Magnéli phase Ti7O13 by r2SCAN+U and HSE06 → strongest infrared line 253 cm-1, strongest infrared line's intensity 2725 km/mol, total infrared intensity 37012 km/mol, highest polar longitudinal frequency 847 cm-1
h-Fe3O4 (Cmcm) by r2SCAN+U and HSE06 → strongest infrared line 346 cm-1, strongest infrared line's intensity 2126 km/mol, total infrared intensity 6988 km/mol, highest polar longitudinal frequency 638 cm-1
Ga7AlAs8 (F-43m) by r2SCAN → strongest infrared line 262 cm-1, strongest infrared line's intensity 2369 km/mol, total infrared intensity 3273 km/mol, highest polar longitudinal frequency 366 cm-1
CuAu-type CuInS2 by r2SCAN → strongest infrared line 302 cm-1, strongest infrared line's intensity 397 km/mol, total infrared intensity 983 km/mol, highest polar longitudinal frequency 329 cm-1
La2MgZrO6 (P2_1/c) by r2SCAN → strongest infrared line 155 cm-1, strongest infrared line's intensity 886 km/mol, total infrared intensity 9835 km/mol, highest polar longitudinal frequency 647 cm-1
Dy2O2S (P-3m1) by r2SCAN → strongest infrared line 379 cm-1, strongest infrared line's intensity 1739 km/mol, total infrared intensity 3567 km/mol, highest polar longitudinal frequency 560 cm-1
Mg3In2Se6 (R3) by r2SCAN+rVV10 and r2SCAN → strongest infrared line 201 cm-1, strongest infrared line's intensity 426 km/mol, total infrared intensity 2557 km/mol, highest polar longitudinal frequency 341 cm-1
TiVO3 (R3c) by r2SCAN+U and HSE06 → strongest infrared line 437 cm-1, strongest infrared line's intensity 1998 km/mol, total infrared intensity 7048 km/mol, highest polar longitudinal frequency 677 cm-1
CaSiN2 (I-42d) by r2SCAN → strongest infrared line 695 cm-1, strongest infrared line's intensity 1294 km/mol, total infrared intensity 4696 km/mol, highest polar longitudinal frequency 1020 cm-1
natrolite (Na2Al2Si3O10·2H2O) by r2SCAN → strongest infrared line 975 cm-1, strongest infrared line's intensity 1579 km/mol, total infrared intensity 14981 km/mol, highest polar longitudinal frequency 3703 cm-1
BaZrS3 (Pm-3m) by r2SCAN+rVV10 and r2SCAN → strongest infrared line 337 cm-1, strongest infrared line's intensity 3339 km/mol, total infrared intensity 7031 km/mol, highest polar longitudinal frequency 435 cm-1
MgBeSe2 (I-42d) by r2SCAN → strongest infrared line 422 cm-1, strongest infrared line's intensity 467 km/mol, total infrared intensity 1709 km/mol, highest polar longitudinal frequency 510 cm-1
MgFeTi4O10 (Amm2) by r2SCAN+U and HSE06 → strongest infrared line 392 cm-1, strongest infrared line's intensity 4519 km/mol, total infrared intensity 22905 km/mol, highest polar longitudinal frequency 885 cm-1
Ag3Mn(PO4)2 (P-1) by r2SCAN+U and HSE06 → strongest infrared line 1076 cm-1, strongest infrared line's intensity 2959 km/mol, total infrared intensity 10614 km/mol, highest polar longitudinal frequency 1184 cm-1
half-Heusler GdPtSb by r2SCAN and HSE06 → strongest infrared line 151 cm-1, strongest infrared line's intensity 48.3 km/mol, total infrared intensity 94.0 km/mol, highest polar longitudinal frequency 153 cm-1
Cs3MnCl5 (I4/mcm) by r2SCAN+U+rVV10 and HSE06 → strongest infrared line 298 cm-1, strongest infrared line's intensity 265 km/mol, total infrared intensity 861 km/mol, highest polar longitudinal frequency 323 cm-1
NiCoV4O12 (P1) by r2SCAN+U and HSE06 → strongest infrared line 669 cm-1, strongest infrared line's intensity 9122 km/mol, total infrared intensity 20184 km/mol, highest polar longitudinal frequency 1039 cm-1
Ca4ZnCoSi4O14 (P-4) by r2SCAN+U and HSE06 → strongest infrared line 912 cm-1, strongest infrared line's intensity 2945 km/mol, total infrared intensity 14452 km/mol, highest polar longitudinal frequency 1091 cm-1
Sr2ZnIrO6 (I4/m) by r2SCAN and HSE06 → strongest infrared line 619 cm-1, strongest infrared line's intensity 3369 km/mol, total infrared intensity 10150 km/mol, highest polar longitudinal frequency 742 cm-1
K3MoCl6 (P2_1/c) by r2SCAN+U+rVV10 and HSE06 → strongest infrared line 295 cm-1, strongest infrared line's intensity 170 km/mol, total infrared intensity 1205 km/mol, highest polar longitudinal frequency 332 cm-1
Sm3Sb5O12 (I-43m) by r2SCAN → strongest infrared line 435 cm-1, strongest infrared line's intensity 6464 km/mol, total infrared intensity 18056 km/mol, highest polar longitudinal frequency 696 cm-1
Ca5MnO6 (C2/m) by r2SCAN+U and HSE06 → strongest infrared line 265 cm-1, strongest infrared line's intensity 1698 km/mol, total infrared intensity 8327 km/mol, highest polar longitudinal frequency 580 cm-1
La3AuSiSe7 (P6_3) by r2SCAN+rVV10 and r2SCAN → strongest infrared line 153 cm-1, strongest infrared line's intensity 868 km/mol, total infrared intensity 3314 km/mol, highest polar longitudinal frequency 445 cm-1
zincospiroffite (Zn2Te3O8) by r2SCAN → strongest infrared line 207 cm-1, strongest infrared line's intensity 1463 km/mol, total infrared intensity 9620 km/mol, highest polar longitudinal frequency 761 cm-1